DFT results

According to r2SCAN molecular dynamics, the recoil ejection of Ru from the surface of clean Ru(10-10) (initial kinetic energy 11.24 eV on the highest Ru atom (Ru-Ru bonds to the surface: 8), velocity 25° from the outward normal at a random open azimuth, 0.92 nm² cell, 0 K, one trajectory) has a backward pull on the Ru atom 12.9 fs into the trajectory of 2.31 eV/Å, a backward pull on the Ru atom 25.44 fs into the trajectory of 2.63 eV/Å, a backward pull on the Ru atom 41.23 fs into the trajectory of 3.05 eV/Å, a backward pull on the Ru atom 56.03 fs into the trajectory of 2.84 eV/Å, a backward pull on the Ru atom 75 fs into the trajectory of 2.26 eV/Å and a backward pull on the Ru atom 98.89 fs into the trajectory of 1.61 eV/Å.